the reaction NH2* → NH* + H* on Mo(110) precovered with 12.5 NH per nm² (supercell area of 1.12 nm²) was studied in harmonic transition-state theory on rev-vdW-DF2 (remark: this method missed its lab check on clean surfaces' barriers; the layer rearranges into a higher form than its reference, and a lower one may exist; the barrier may be too high, as the path starts above the reactants' lowest state), where its log10 kb (s⁻¹ per site, unit coverages) at 300 °C equals 1.4.